Calculated properties

## amorphous oxide of In and Zn in the atomic ratio 2:1, In atom (neighbours O at 2.07, 2.11, 2.21 and 2.24 Å; H at 1.75 Å; nearest metal Zn at 3.25 Å; 1.75 Å from the defect) at an O vacancy holding two H (charge 0; as two H on metals; the missing O was bonded to 4 In; nearest metals In at 2.1 Å, In at 2.3 Å, In at 2.4 Å, In at 2.8 Å and Zn at 3.7 Å)
HSE06 on r2SCAN geometries results
remark: such values missed their lab check, which had only other elements; a learned potential made the glass
quadrupole coupling C_Q of ¹¹⁵In: -222 MHz
field-gradient asymmetry η: 0.79

## amorphous oxide of In and Zn in the atomic ratio 5:1, In atom (bonded to 4 O; to 5 O without the defect; 2.82 Å from the defect) at an O vacancy (charge 0; the missing O was bonded to 3 In; nearest metals In at 2.3 Å, In at 2.3 Å, In at 2.4 Å, In at 2.8 Å and In at 3.2 Å)
DFT (r2SCAN) results
remark: such values missed their lab check, which had only other elements; a learned potential made the glass
quadrupole coupling C_Q of ¹¹⁵In: 325 MHz
field-gradient asymmetry η: 0.20

## amorphous oxide of In and Ga in the atomic ratio 1:5, In atom (bonded to 6 O; 3.51 Å from the defect) at an O vacancy holding two H (charge 0; as two H on metals; the missing O was bonded to 3 Ga; nearest metals Ga at 2.0 Å, Ga at 2.1 Å, Ga at 2.5 Å, Ga at 3.4 Å and In at 3.5 Å)
HSE06 on r2SCAN geometries results
remark: such values missed their lab check, which had only other elements; a learned potential made the glass
quadrupole coupling C_Q of ¹¹⁵In: 78 MHz

## amorphous oxide of In and Ga in the atomic ratio 3:1, In atom (bonded to 6 O at 2.07 to 2.50 Å), quenched sample no. 7, free of defects
HSE06 on r2SCAN geometries results
remark: such values missed their lab check, which had only other elements; a learned potential made the glass
quadrupole coupling C_Q of ¹¹⁵In: 266 MHz

## amorphous In-Ga-Zn oxide (In:Ga:Zn = 2:3:1), In atom (bonded to 4 O; to 5 O without the defect; 2.19 Å from the defect) at an O vacancy (charge 0; the missing O was bonded to 2 In and 2 Ga; nearest metals Ga at 1.6 Å, In at 2.0 Å, In at 2.2 Å, Ga at 2.2 Å and Zn at 3.5 Å)
DFT (r2SCAN) results
remark: such values missed their lab check, which had only other elements; a learned potential made the glass
quadrupole coupling C_Q of ¹¹⁵In: 319 MHz
field-gradient asymmetry η: 0.78

## amorphous In-Ga-Zn oxide (In:Ga:Zn = 4:1:1), In atom (bonded to 5 O at 2.01 to 2.19 Å), defect-free, quenched sample 7
DFT (r2SCAN) results
remark: such values missed their lab check, which had only other elements; a learned potential made the glass
quadrupole coupling C_Q of ¹¹⁵In: 291 MHz
field-gradient asymmetry η: 0.87

## a-In–Ga–Zn–O with cation ratio In:Ga:Zn = 3:1:1, In atom (bonded to 5 O; 3.91 Å from the defect) at interstitial H (charge -1; as H on metal; nearest metals In at 1.8 Å, In at 1.9 Å, In at 3.1 Å, In at 3.3 Å and Ga at 3.4 Å)
LAK on r2SCAN geometries results
remark: such values missed their lab check, which had only other elements; a learned potential made the glass; usually not the lowest form at this charge
quadrupole coupling C_Q of ¹¹⁵In: 244 MHz

## amorphous oxide of In and Ga in the atomic ratio 1:1, In atom (bonded to 7 O; to 6 O without the defect; 3.84 Å from the defect) at an O vacancy (charge +2; the missing O was bonded to 3 In and 1 Ga; nearest metals In at 2.0 Å, In at 2.1 Å, Ga at 2.3 Å, In at 2.5 Å and Ga at 3.3 Å)
DFT (r2SCAN) results
remark: such values missed their lab check, which had only other elements; a learned potential made the glass
quadrupole coupling C_Q of ¹¹⁵In: -190 MHz
field-gradient asymmetry η: 0.29

## a-In–Ga–Zn–O with cation ratio In:Ga:Zn = 5:1:6, In atom (bonded to 5 O; 2.64 Å from the defect) at an O vacancy holding one H (charge -1; as H on metal; the missing O was bonded to 3 In and 1 Ga; nearest metals In at 2.2 Å, In at 2.6 Å, Ga at 2.7 Å, In at 2.8 Å and In at 3.3 Å)
DFT (r2SCAN) results
remark: such values missed their lab check, which had only other elements; a learned potential made the glass; it may ionize in a larger cell; metals trap two of the electrons, and in HSE06 such forms are almost never as stable as charge +1
quadrupole coupling C_Q of ¹¹⁵In: -328 MHz
field-gradient asymmetry η: 0.78

## a-In–Ga–Zn–O with cation ratio In:Ga:Zn = 5:1:3, In atom (bonded to 5 O; to 6 O without the defect; 2.35 Å from the defect) at an O vacancy (charge +2; the missing O was bonded to 2 In and 2 Zn; nearest metals Zn at 1.8 Å, Zn at 2.0 Å, In at 2.4 Å, In at 2.4 Å and Ga at 3.1 Å)
LAK on r2SCAN geometries results
remark: such values missed their lab check, which had only other elements; a learned potential made the glass; includes a lasting rearrangement of the glass
quadrupole coupling C_Q of ¹¹⁵In: 220 MHz

## a-In–Ga–Zn–O with cation ratio In:Ga:Zn = 2:1:3, In atom (bonded to 5 O; to 6 O without the defect; 2.16 Å from the defect) at an O vacancy (charge +2; the missing O was bonded to 3 In and 1 Zn; nearest metals Zn at 2.1 Å, In at 2.2 Å, In at 2.4 Å, In at 2.6 Å and In at 3.5 Å)
DFT (r2SCAN) results
remark: such values missed their lab check, which had only other elements; a learned potential made the glass; includes a lasting rearrangement of the glass
quadrupole coupling C_Q of ¹¹⁵In: 244 MHz
field-gradient asymmetry η: 0.20

## a-In–Ga–Zn–O with cation ratio In:Ga:Zn = 2:1:1, In atom (bonded to 7 O; 3.19 Å from the defect) at interstitial H (charge -1; as H on metal; nearest metals In at 1.8 Å, In at 2.1 Å, In at 2.8 Å, Ga at 3.1 Å and In at 3.2 Å)
HSE06 on r2SCAN geometries results
remark: such values missed their lab check, which had only other elements; a learned potential made the glass; usually not the lowest form at this charge
quadrupole coupling C_Q of ¹¹⁵In: -271 MHz